monoclinic hafnium dioxide, Lu_{Hf}–Nb_{Hf} pair, charge +1, spin 1/2, about C1 symmetry, nucleus: Hf with 7 O at 2.06 to 2.18 Å, 2.16 Å from the atom with the most spin by HSE06 hybrid DFT (remark: the isotropic part lacks core polarization) -> hafnium-177 hyperfine interaction tensor eigenvalue closest to zero -15.5 MHz, ¹⁷⁷Hf HFC principal value Aii (second largest in magnitude) -16.6 MHz, largest-magnitude principal value of the ¹⁷⁷Hf hyperfine tensor -18.2 MHz